{"compound": "BaCaW2O8", "space_group": "I-4", "method": "PET-MAD-S 1.6 (machine-learned potential)", "transverse acoustic velocity vT in polycrystalline form [km s⁻¹]": 2.176, "elastic Debye temperature θD [K]": 294.9}
{"compound": "SnGdO", "space_group": "P4/nmm", "method": "DFT (PBEsol)", "transverse acoustic velocity vT in polycrystalline form [km s⁻¹]": 1.991, "elastic Debye temperature θD [K]": 243.4}
{"compound": "LaYAuGe", "space_group": "Amm2", "method": "HSE06 hybrid DFT", "transverse acoustic velocity vT in polycrystalline form [km s⁻¹]": 2.152, "elastic Debye temperature θD [K]": 240.9}
{"compound": "Ga3AlGeSb2Te", "space_group": "Cm", "method": "DFT (PBEsol)", "transverse acoustic velocity vT in polycrystalline form [km s⁻¹]": 2.419, "elastic Debye temperature θD [K]": 264.9}
{"compound": "BiBa", "space_group": "C2/m", "method": "DFT (PBEsol)", "transverse acoustic velocity vT in polycrystalline form [km s⁻¹]": 1.340, "elastic Debye temperature θD [K]": 130.0}
{"compound": "ordered CuGa2AsSe1.5S0.5", "space_group": "C2", "method": "DFT (PBEsol)", "transverse acoustic velocity vT in polycrystalline form [km s⁻¹]": 2.542, "elastic Debye temperature θD [K]": 304.5}
{"compound": "Y3Tl3S3TeSe2", "space_group": "Cm", "method": "DFT (PBEsol)", "transverse acoustic velocity vT in polycrystalline form [km s⁻¹]": 1.960, "elastic Debye temperature θD [K]": 215.6}
{"compound": "Mn2FeOsSi8", "space_group": "I4/mmm", "method": "DFT (PBEsol)", "transverse acoustic velocity vT in polycrystalline form [km s⁻¹]": 4.466, "elastic Debye temperature θD [K]": 626.0}
{"compound": "AlYN2", "space_group": "C2/m", "method": "DFT (PBEsol)", "transverse acoustic velocity vT in polycrystalline form [km s⁻¹]": 3.714, "elastic Debye temperature θD [K]": 515.5}
{"compound": "ordered Al0.5Ga1.5O3", "space_group": "Cm", "method": "r2SCAN meta-GGA", "transverse acoustic velocity vT in polycrystalline form [km s⁻¹]": 4.021, "elastic Debye temperature θD [K]": 614.0}
{"compound": "Al2Ga3P3Se3", "space_group": "Pm", "method": "MACE-MPA-0 (machine-learned potential)", "transverse acoustic velocity vT in polycrystalline form [km s⁻¹]": 2.764, "elastic Debye temperature θD [K]": 322.0}
{"compound": "AuAgMg4Eu2", "space_group": "Amm2", "method": "PET-OMat-S (machine-learned potential)", "transverse acoustic velocity vT in polycrystalline form [km s⁻¹]": 1.805, "elastic Debye temperature θD [K]": 203.9}